First-principles data

crystal  system  method  remark  result
gaseous AlH2(OtBu)  name: (tert-butoxo)dihydridoaluminium  ωB97X-D3(BJ)  -  Hirshfeld charge on the Al atom 0.54 e; Hirshfeld charge on each lone H on the central Al -0.16 e; Hirshfeld charge on the tert-butoxo ligand -0.21 e
diamond-cubic germanium  Sn_Ge–B_Ge, C3v-symmetric defect of charge -1, computed at the measured unit-cell dimensions  RPBE  -  mean distance from B to 3 Ge neighbours (for the defect's B, 64-site cell, one k-point) 2.112 Å
amorphous phase of In-Ga-Zn-O with 1:1:4 cation stoichiometry  Zn atom (bonded to 4 O at 1.96 to 2.05 Å) (the higher in coupling of 2 such), pristine structure from quench run 4  r2SCAN with semicore states  such values missed their lab check; a learned potential made the glass  quadrupole coupling C_Q of ⁶⁷Zn 26.8 MHz
MFM capacitor at V = 0 (film: Pca21 HfO2 (001), both electrodes: ZrN (111) with N termination)  t = 8 cation layers, B1 ZrN strain-matched to the film, abrupt monodomain model, P = 0 for cubic fluorite, P pointing from the first layer to the last  r2SCAN+rVV10  not checked against measurements; the electrode is strained by up to 6.9%; an electrode reconstructed  density of states at the Fermi level in cation plane 7 0.00043 per eV per cation; density of states at the Fermi level in cation plane 8 0.0066 per eV per cation
amorphous In-Ga-Zn oxide (In:Ga:Zn = 1:1:2)  Zn atom (bonded to 4 O; 2.76 Å from the defect) at an O vacancy holding two H (charge +2; as one H on metal and a hydroxyl; the missing O was bonded to 2 In and 2 Zn; nearest metals In at 2.0 Å, Zn at 2.5 Å, In at 2.8 Å, Zn at 3.1 Å and Zn at 3.5 Å)  HSE06 on r2SCAN geometries  such values missed their lab check; a learned potential made the glass  quadrupole coupling C_Q of ⁶⁷Zn -28.4 MHz
third transition state in the aqueous cleavage of the Si-H bond of Si(SiH3)(CH3)(OH)-H (a cluster model of silicon with carbon) by F⁻  3 further explicit waters, etchant at 1 mol/L, associative path; at this point: H transfer  B3LYP-D4/C-PCM  -  Si-H distance (bond to the leaving group) 3.404 Å; magnitude of the imaginary frequency 983 cm-1
polar orthorhombic ZrO2 (space group Pca2_1) with 3.12% of the cations replaced by La and 1.56% of the anions replaced by Cl  σ = 0, Zr31LaO63Cl SQS (one configuration), monodomain, direction 1 = longest axis, direction 3 = +P defined from the fluorite structure  r²SCAN  not checked against measurements  elastic constant C44 83 GPa; elastic constant C55 77 GPa; elastic constant C66 111 GPa
gas-phase ion-pair formation e⁻ + Mo(PMe3)2 → Mo(PMe3)⁻ + PMe3⁺ + e⁻  -  r2SCAN-D4//ωB97X-D3(BJ)  not checked against measurements  thermochemical threshold energy at 0 K 8.18 eV